Computed values

Compound	Symmetry	Functional	Result
EuSr2Te3	P-3m1, trigonal	r²SCAN+rVV10	calculated least direct gap 0.16 eV; calculated band gap with spin-orbit coupling 0.00 eV
PbIrRbH6	P3m1, trigonal	DFT-HSE06	calculated least direct gap 3.14 eV; calculated band gap with spin-orbit coupling 2.65 eV; calculated least direct gap with spin-orbit coupling 2.94 eV
Te3SeO8	P-1, triclinic	DFT-HSE06	calculated least direct gap 4.00 eV; calculated band gap with spin-orbit coupling 3.88 eV; calculated least direct gap with spin-orbit coupling 3.92 eV
Ca2AgO2(AsO4)	Cmc21	DFT-r2SCAN	calculated least direct gap 1.77 eV